Simulation summary

Crystal; Space group; System; Theory; Grain-interior phonon thermal conductivity parallel to a at 100 nm grain size [W/mK]; Intragrain lattice thermal conductivity along b for a grain size of 100 nm [W/mK]; Lattice contribution to the thermal conductivity along c within one grain of size 100 nm [W/mK]
Sr3CoRuO6; C2/c; T/K = 600; r²SCAN+U; 1.8; 1.4; 1.5